DFT results

Q: What does DFT (PBEsol) give for Sn4S5Se3 (Cm) (-4.5% biaxial strain in the (100) plane, other dimensions held)?
A: The strain energy per atom is 32.70 meV/atom and the mean biaxial stress (tension positive) is -5.228 GPa.

Task: estimate the PET-OMat-S (machine-learned potential) result for CoNiCu (I4mm) (+2% (100) biaxial strain, out-of-plane dimension fixed).
Answer: strain energy per atom 10.85 meV/atom and mean biaxial stress (tension positive) 7.432 GPa

Task: estimate the DFT (PBE) result for Y₂BiO₂ (I4/mmm) (biaxially strained by -0.75% in the (001) plane).
Answer: strain energy per atom 1.424 meV/atom and mean biaxial stress (tension positive) -1.389 GPa

Task: estimate the SevenNet-l3i5 (machine-learned potential) result for ThTc₂Si₂ (I4/mmm) (biaxially strained by +0.8% in the (001) plane).
Answer: strain energy per atom 1.149 meV/atom and mean biaxial stress (tension positive) 1.286 GPa

Task: estimate the PBE+D3(BJ) result for ZrSnSe₄ (P2/m) (+3% (100) biaxial strain, out-of-plane dimension fixed).
Answer: strain energy per atom 15.74 meV/atom and mean biaxial stress (tension positive) 3.157 GPa

Q: What does MACE-MPA-0+D3(BJ) (machine-learned potential) give for BaO₆BrCl (Cc) (biaxially strained by +1.6% in the (010) plane)?
A: The strain energy per atom is 1.449 meV/atom and the mean biaxial stress (tension positive) is 0.805 GPa.

Task: estimate the PET-OMat-S (machine-learned potential) result for FeCoB (Amm2) (-1.5% strain applied along the [100] axis).
Answer: strain energy per atom 1.951 meV/atom and uniaxial stress (+ tensile, − compressive) -4.757 GPa

Q: What does MACE-MPA-0 (machine-learned potential) give for SnSiO4 (P2) (+2.4% biaxial strain in the (100) plane)?
A: The strain energy per atom is 3.278 meV/atom and the mean biaxial stress (tension positive) is 1.459 GPa.

Q: What does DFT (PBE) give for NaY₂ScS₄ (C2/m) (uniaxial [010] strain of +3%, laterally clamped)?
A: The strain energy per atom is 7.321 meV/atom and the uniaxial stress (+ tensile, − compressive) is 3.694 GPa.

Q: What does MACE-MPA-0 (machine-learned potential) give for TaMo₅ (Cmmm) (+2% (001) biaxial strain, out-of-plane dimension fixed)?
A: The strain energy per atom is 27.46 meV/atom and the mean biaxial stress (tension positive) is 12.90 GPa.

Q: What does PET-MAD-S 1.6 (machine-learned potential) give for Mg₁₄SnSb (Amm2) (biaxially strained by -1.2% in the (001) plane) (remark: doubtful: it relaxed to a cell whose proportions differ from the given one's by over 8%)?
A: The strain energy per atom is 1.431 meV/atom and the mean biaxial stress (tension positive) is -0.847 GPa.

Task: estimate the DFT (PBEsol) result for Sc₂AlN₃ (P3̄m1) (-0.8% strain applied along the [0001] axis).
Answer: strain energy per atom 0.974 meV/atom and uniaxial stress (+ tensile, − compressive) -3.592 GPa

Q: What does PET-MAD-S 1.6 (machine-learned potential) give for ordered Si₀.₅Ge₀.₂₅Sn₀.₂₅ (P4̄m2) (biaxially strained by +1% in the (110) plane)?
A: The strain energy per atom is 1.620 meV/atom and the mean biaxial stress (tension positive) is 1.030 GPa.

Q: What does PET-OMat-S (machine-learned potential) give for NbWAs₂P₂ (Cm) (-3% strain applied along the [001] axis)?
A: The strain energy per atom is 11.70 meV/atom and the uniaxial stress (+ tensile, − compressive) is -7.326 GPa.

Q: What does rigid-ion Morse (force field) give for Fe2O3 (R-3c) (-3% biaxial strain in the (0001) plane)?
A: The strain energy per atom is 22.68 meV/atom and the mean biaxial stress (tension positive) is -13.16 GPa.

Task: estimate the PBE+D3(BJ) result for Al4S3Se3 (P2/m) (+1.5% uniaxial strain along [100], other dimensions held).
Answer: strain energy per atom 1.901 meV/atom and uniaxial stress (+ tensile, − compressive) 2.106 GPa

Q: What does PET-OMat-S+D3(BJ) (machine-learned potential) give for LiOH (P4/nmm) (+2% biaxial strain in the (001) plane, other dimensions held)?
A: The strain energy per atom is 2.180 meV/atom and the mean biaxial stress (tension positive) is 1.853 GPa.

Task: estimate the DFT (PBE) result for a 2D slab of Sb₂Se₃ (+1% equibiaxial in-plane strain).
Answer: strain energy per atom 0.632 meV/atom and mean in-plane 2D stress (positive = tensile) 0.266 N/m

Task: estimate the DFT-LDA result for Pt2Pd2GeSi3 (Pm) (-3% biaxial strain in the (001) plane) (remark: doubtful).
Answer: strain energy per atom 21.55 meV/atom

Task: estimate the DFT (PBE) result for HfSi₃O₈ (C2) (-0.8% strain applied along the [001] axis).
Answer: strain energy per atom 0.240 meV/atom and uniaxial stress (+ tensile, − compressive) -0.275 GPa

Task: estimate the PET-OMAD-S (machine-learned potential) result for inverse spinel MgGa₂O₄ (Imma) (+2.25% strain applied along the [001] axis).
Answer: strain energy per atom 2.968 meV/atom and uniaxial stress (+ tensile, − compressive) 4.081 GPa

Q: What does DFT (PBE) give for Ba2HfO4 (I4/mmm) (-3% uniaxial strain along [001], other dimensions held)?
A: The strain energy per atom is 9.691 meV/atom and the uniaxial stress (+ tensile, − compressive) is -6.385 GPa.

Task: estimate the Stillinger-Weber (force field) result for Cd₃Zn₃S₄Se₂ (P3m1) (biaxially strained by -2% in the (0001) plane).
Answer: strain energy per atom 8.167 meV/atom and mean biaxial stress (tension positive) -2.860 GPa

Task: estimate the CHGNet 0.3.0 (machine-learned potential) result for LiBO2 (P21/c) (-2.25% uniaxial strain along [001]) (remark: doubtful: it relaxed to a cell whose proportions differ from the given one's by over 8%).
Answer: strain energy per atom 0.355 meV/atom and uniaxial stress (+ tensile, − compressive) -0.558 GPa

Q: What does PET-MAD-S 1.6 (machine-learned potential) give for Ta2O5 (Pmmn) (+2% biaxial strain in the (100) plane)?
A: The strain energy per atom is 11.45 meV/atom and the mean biaxial stress (tension positive) is 6.345 GPa.

Q: What does MACE-MPA-0 (machine-learned potential) give for Cd5SeTe4 (R3m) (+1.6% biaxial strain in the (0001) plane, other dimensions held)?
A: The strain energy per atom is 4.370 meV/atom and the mean biaxial stress (tension positive) is 1.195 GPa.

Q: What does SevenNet-l3i5 (machine-learned potential) give for Pb6SSe2Te3 (C2) (+0.8% biaxial strain in the (100) plane)?
A: The strain energy per atom is 0.628 meV/atom and the mean biaxial stress (tension positive) is 0.295 GPa.

Q: What does MACE-MPA-0 (machine-learned potential) give for a sheet of TaMoSeTe3 (+2% uniaxial strain in its plane, at right angles to a shortest lattice vector)?
A: The strain energy per atom is 2.544 meV/atom and the 2D uniaxial stress σ (positive in tension) is 1.085 N/m.

Task: estimate the WC result for GaAlSbBi (P3m1) (+1.5% (0001) biaxial strain, out-of-plane dimension fixed).
Answer: strain energy per atom 4.581 meV/atom and mean biaxial stress (tension positive) 1.652 GPa

Q: What does MACE-MPA-0 (machine-learned potential) give for In₄NPAs₂ (R3m) (-1.5% strain applied along the [0001] axis)?
A: The strain energy per atom is 1.703 meV/atom and the uniaxial stress (+ tensile, − compressive) is -1.441 GPa.

Task: estimate the MEAM (force field) result for NiMn (R3̄m) (+3% (0001) biaxial strain, out-of-plane dimension fixed).
Answer: strain energy per atom 22.49 meV/atom and mean biaxial stress (tension positive) 9.434 GPa

Q: What does BLYP give for ordered Hf₀.₅Zr₀.₅O₂ (P4̄m2) (biaxially strained by +1.2% in the (001) plane)?
A: The strain energy per atom is 5.084 meV/atom and the mean biaxial stress (tension positive) is 5.917 GPa.